Relaxed structures from a DFT study of the aqueous cleavage of the Ga-O bond of Ga(OH)2(H2O)-OZn(OH)(H2O)2 (a cluster model of an oxide of In, Ga, Zn or Sn, such as IGZO or ITO) by HF with H3O⁺; 3 further explicit waters, its parts already together

They can include metastable forms and fragments. Learned potentials proposed many of the starting structures.

The products' complex (1 F, 1 Ga, 19 H, 11 O and 1 Zn atoms, charge +1, singlet), relaxed in B3LYP-D4 in a continuum of water:
33
pbc="F F F"
O 0.242 2.283 1.685
Zn -0.12 0.173 1.603
O 0.511 -0.743 -3.36
O -0.483 -1.934 1.551
O 1.503 -0.112 0.292
Ga -0.265 -2.033 -2.275
O 0.726 -2.468 -0.756
O -1.867 -1.4 -1.596
O -1.629 0.525 0.196
F -0.502 -3.557 -3.266
O -1.594 0.303 3.182
O 1.269 -0.047 3.245
O 1.382 1.364 -2.006
O -0.539 2.837 -0.846
H 0.032 2.678 0.801
H 1.394 -1.007 -0.123
H 1.185 -1.113 -3.95
H -1.428 -2.15 1.536
H -0.105 -2.295 0.701
H 1.331 -3.215 -0.877
H -2.474 -1.114 -2.295
H -1.721 -0.198 -0.494
H -1.44 1.354 -0.298
H 2.183 1.722 -2.415
H -1.344 0.891 3.913
H 1.17 2.503 1.862
H -2.449 0.641 2.867
H 0.968 -0.659 3.937
H 2.127 -0.397 2.953
H 1.086 0.596 -2.581
H 1.519 0.511 -0.477
H 0.165 2.42 -1.406
H -0.831 3.639 -1.303

The reactants' complex (1 F, 1 Ga, 19 H, 11 O and 1 Zn atoms, charge +1, singlet), relaxed in B3LYP-D4 in a continuum of water:
33
pbc="F F F"
O 1.465 0.953 -0.356
Zn 0.043 0.835 1.19
O 0.127 -1.853 -2.205
O 1.452 -0.153 2.462
O -0.778 -0.968 0.518
Ga -1.423 -1.253 -1.196
O -1.867 0.407 -1.9
O -2.701 -2.559 -1.232
O 1.481 -2.498 1.178
F 2.23 -1.472 -1.092
O -1.36 2.034 0.133
O 0.752 2.677 2.089
O -1.402 0.799 2.826
O 0.327 1.799 -2.686
H -2.713 0.422 -2.373
H 1.075 -1.684 -1.748
H 0.168 -1.522 -3.118
H 2.323 0.275 2.456
H 1.601 -1.071 2.115
H 0.762 1.399 -3.454
H -3.052 -2.698 -2.125
H 1.827 -3.374 1.402
H 1.879 -2.235 0.306
H -1.833 -0.068 2.892
H -1.684 1.515 -0.655
H 1.81 0.055 -0.598
H -2.143 2.206 0.678
H 1.717 2.715 2.187
H 0.521 3.461 1.564
H -1.007 0.952 3.7
H -0.182 -1.692 0.802
H 1.092 1.312 -1.202
H -0.506 1.282 -2.556
